DFT results

crystal & symmetry & method & ΔE$_{f}$ [eV atom⁻¹] \\
\hline
Fe$_{6}$Co$_{3}$PdNi$_{2}$ & P4/mmm & PBEsol & 0.0 \\